First-principles data

compound  system  functional  energy of mixing from WMoTe4 and WMoS4 as such sheets [meV/atom]
WMoTeS3  free-standing 2D crystal  PET-OMat-S (machine-learned potential)  -32.68